Simulation summary

optB88-vdW//rev-vdW-DF2 run on Ti(CH₃CH(CH₃)O)4 adsorbed on the silicon/titanium-terminated (0001) face of Ti₅Si₃ (remark: the same calculation in rev-vdW-DF2 missed its lab check) finished: ΔE_ads (negative for stable adsorption) = -3.95 eV, formation energy (reference phases: Ti(s), CH₄(g), H₂O(g), H₂(g)) = -0.15 eV
PBEsol on HSE06 geometries run on HfO₂ on SiO₂/Si(110), interstitial H (charge +1; 5.2 Å into the amorphous HfO2 from the SiO2/HfO2 interface nearest the channel's lower face; nearest its centre are H at 0.0 Å, O at 1.0 Å and O at 2.0 Å) in a stack (remark: atoms' shifts narrowly missed their lab check; one small model of the interface; includes a wider rearrangement of the stack) finished: initial-state shift in the 1s binding energy of one oxygen atom caused by the defect centered 1.0 Å away = 0.51 eV, initial-state shift in the 1s binding energy of one oxygen atom caused by the defect centered 2.0 Å away = 0.05 eV, initial-state shift in the 4f binding energy of one hafnium atom caused by the defect centered 2.5 Å away = 0.00 eV, initial-state shift in the 4f binding energy of one hafnium atom caused by the defect centered 2.7 Å away = 0.07 eV, initial-state shift in the 1s binding energy of one oxygen atom caused by the defect centered 2.8 Å away = 0.15 eV, initial-state shift in the 1s binding energy of one oxygen atom caused by the defect centered 2.9 Å away = 0.11 eV
harmonic transition-state theory on rev-vdW-DF2 run on CH₃CH(CH₃)NH* → CH₃CH(CH₃)N* + H* step on the (001) face of Al/Cu-terminated η2-CuAl, indexed with b < c < a (remark: this method missed its lab check on barriers) finished: log10 kf(200 °C) in s⁻¹ = -0.3, log10 kf(300 °C) in s⁻¹ = 2.1, log10 kf(400 °C) in s⁻¹ = 3.8, common logarithm of the rate constant of the back reaction in s⁻¹ per site, at 300 °C and unit coverages = 7.0
optB88-vdW//rev-vdW-DF2 run on reaction HCOOH* → HCO* + OH* on Mo(110) precovered with 1.1 PhMe per nm², surface cell area 1.75 nm² (remark: the same calculation in rev-vdW-DF2 missed its lab check on clean surfaces' barriers) finished: ETS − EIS, with the adsorbed reactant as initial state = 0.31 eV, Ea,rev (from separately adsorbed products) = 1.75 eV